r2SCAN predicts that HfZrV2Ge2 (I4mm) has a DOS within ~0.2 eV of E_F of 0.486 states/eV per atom.

r2SCAN+SOC gives Ga₂Pd₂YZn (P3̄m1, #164) a DOS within ~0.2 eV of E_F of 0.392 states/eV per atom.

r2SCAN gives B₂MoSc (Amm2, #38) a DOS within ~0.2 eV of E_F of 0.355 states/eV per atom, a mean magnitude of the group velocity on the Fermi surface of 4.579 10⁵ m/s, a Drude plasma energy ħω_p averaged over directions of 4.472 eV and a product of resistivity and electron mean free path, averaged over directions of 12.78 10⁻¹⁶ Ω m².

r2SCAN gives Rh2FeAl (P4/mmm) a DOS within ~0.2 eV of E_F of 0.443 states/eV per atom, a mean magnitude of the group velocity on the Fermi surface of 3.164 10⁵ m/s, a degree of spin polarisation around E_F of -59.71 % and a largest local magnetic moment (spin contribution) of 3.402 μB.

PBEsol gives AuInPd₂ (Pmm2, #25) a DOS within ~0.2 eV of E_F of 0.368 states/eV per atom, a mean magnitude of the group velocity on the Fermi surface of 6.932 10⁵ m/s, a G_VRH of 36.65 GPa, an E_Hill of 101.9 GPa, a Drude plasma energy ħω_p averaged over directions of 6.042 eV and a product of resistivity and electron mean free path, averaged over directions of 11.37 10⁻¹⁶ Ω m².

SCAN gives MgPtAs (F-43m) a DOS within ~0.2 eV of E_F of 0.397 states/eV per atom and a mean magnitude of the group velocity on the Fermi surface of 7.593 10⁵ m/s.

rSCAN gives Nb4B2SnAs (P-6m2) a DOS within ~0.2 eV of E_F of 0.373 states/eV per atom.

PBEsol predicts that A15 AuNb₃ (-0.5% biaxial strain in the (110) plane) has a DOS within ~0.2 eV of E_F of 1.377 states/eV per atom, an energy relative to the unstrained structure of 0.708 meV atom⁻¹ and an average in-plane stress (σ_xx + σ_yy)/2 (tensile > 0) of -1.454 GPa.

BLYP gives Hf8Pd (I4/mmm) (at 3 GPa) a DOS within ~0.2 eV of E_F of 1.408 states/eV per atom.

r2SCAN predicts that C₃GeSi₄ (P4̄3m, #215) (+0.5% biaxial strain in the (001) plane) has a DOS within ~0.2 eV of E_F of 0.108 states/eV per atom, an energy relative to the unstrained structure of 0.595 meV atom⁻¹ and an average in-plane stress (σ_xx + σ_yy)/2 (tensile > 0) of 1.610 GPa.

PBEsol gives NNi₆Zn₂ (Fm3̄m, #225) a DOS within ~0.2 eV of E_F of 0.662 states/eV per atom, a G_VRH of 66.84 GPa, an E_Hill of 181.3 GPa, an elastic stiffness coefficient c11 of 277.4 GPa, an elastic stiffness coefficient c12 of 176.8 GPa and an elastic stiffness coefficient c44 of 80.89 GPa.

r2SCAN+D3(BJ) predicts that S₃Se₂Sn₃Te (P3m1, #156) has a DOS within ~0.2 eV of E_F of 0.139 states/eV per atom.